orthorhombic AgIn4Pd2Sr in Immm, #71 was studied in hybrid DFT (HSE06), where its θ_D from elastic constants equals 221.3 K.